bare Ir(111), ordered monolayer of the carboxylic acid C12H24O3 (R-COOH → RCOO* + ½ H2, R = 11-hydroxyundecyl), 4.49 molecules per nm², 2 per cell
functional: r²SCAN+rVV10 on rev-vdW-DF2 geometries
remark: this kind of calculation missed its lab check; such changes were mostly too negative
change in work function on coating: -2.33 eV

clean silver (111) surface, ordered monolayer of the sulfonic acid C4H10O3S (R-SO3H → RSO3* + ½ H2, R = butyl), grafting density 4.63 molecules/nm², 1 per simulation cell
functional: BEEF-vdW on rev-vdW-DF2 geometries
remark: this kind of calculation missed its lab check; such changes were mostly too negative
change in work function on coating: -0.90 eV

clean gold (111) surface, ordered monolayer of the sulfonic acid C12H26O3S (R-SO3H → RSO3* + ½ H2, R = dodecyl), grafting density 4.58 molecules/nm², 1 per simulation cell
functional: rev-vdW-DF2
remark: this kind of calculation missed its lab check; such changes were mostly too negative; without the herringbone reconstruction
change in work function on coating: -1.46 eV

clean rhodium (111) surface, ordered monolayer of the carboxylic acid C12H24O3 (R-COOH → RCOO* + ½ H2, R = 11-hydroxyundecyl), grafting density 4.6 molecules/nm², 2 per simulation cell
functional: r²SCAN+rVV10 on rev-vdW-DF2 geometries
remark: this kind of calculation missed its lab check; such changes were mostly too negative
change in work function on coating: -2.15 eV

clean ruthenium (0001) surface, ordered monolayer of the thiol C6H5F9S (R-SH → RS* + ½ H2, R = 1H,1H,2H,2H-perfluorohexyl), grafting density 3.17 molecules/nm², 2 per simulation cell
functional: optB88-vdW on rev-vdW-DF2 geometries
remark: this kind of calculation missed its lab check; such changes were mostly too negative; noisy by about 0.05 eV
change in work function on coating: -0.11 eV

clean platinum (111) surface, ordered monolayer of the thiol C11H25NS (R-SH → RS* + ½ H2, R = 11-aminoundecyl), grafting density 5 molecules/nm², 1 per simulation cell
functional: BEEF-vdW on rev-vdW-DF2 geometries
remark: this kind of calculation missed its lab check; such changes were mostly too negative
change in work function on coating: -2.63 eV

uncoated TiC(100) substrate, ordered monolayer of the thiol C8H18S (R-SH → RS* + ½ H2, R = octyl), grafting density 4.29 molecules/nm², 2 per simulation cell
functional: optB88-vdW on rev-vdW-DF2 geometries
remark: this kind of calculation missed its lab check; such changes were mostly too negative; noisy by about 0.05 eV
change in work function on coating: -0.79 eV

H-capped Ge(111) (every first-layer Ge bearing a single H), ordered monolayer of the alkene C14H28 (Ge-H* + R-CH=CH2 → Ge-CH2CH2R*, R = dodecyl), grafting density 3.61 molecules/nm², 1 per simulation cell
functional: rev-vdW-DF2
remark: this kind of calculation missed its lab check; such changes were mostly too negative
change in work function on coating (the step in the vacuum level, with no band bending): -0.72 eV